Computed values

formula	space group	system	method	result
SrAl2Te4	I422, #97	under biaxial strain of -2.25% in the (001) plane, other dimensions fixed	MACE-MPA-0 (machine-learned potential)	energy relative to the unstrained cell 5.844 meV/atom; mean in-plane stress, positive in tension -1.294 GPa
tetragonal MoB	-	+0.75% shear deformation between [110] and [001]	MACE-MPA-0 (machine-learned potential)	energy relative to the unstrained cell 0.436 meV/atom; shear stress 1.804 GPa
InAl6N7	R3m, #160	+1% axial strain along [0001] at fixed cross-section	PBEsol	energy relative to the unstrained cell 1.430 meV/atom; uniaxial stress, positive in tension 4.086 GPa
GeSi2	Imma, #74	+1% axial strain along [010] at fixed cross-section	r2SCAN	energy relative to the unstrained cell 1.115 meV/atom; uniaxial stress, positive in tension 1.803 GPa
SrZnC2O6	R-3, #148	ε_biax = +1.5% in the (10-10) plane	r2SCAN+D3(BJ)	energy relative to the unstrained cell 2.019 meV/atom; mean in-plane stress, positive in tension 1.869 GPa
CaZn4Se4Te	Imm2, #44	+3% shear deformation between [100] and [010]	r2SCAN	energy relative to the unstrained cell 0.867 meV/atom; shear stress 0.355 GPa
WN2	Fd-3m	+2.4% biaxial strain in the (001) plane	PBEsol	energy relative to the unstrained cell 9.031 meV/atom; mean in-plane stress, positive in tension 2.397 GPa
KLuO2	P63/mmc, #194	+4.5% shear deformation between [1-100] and [11-20]	r2SCAN	energy relative to the unstrained cell 7.631 meV/atom; shear stress 3.571 GPa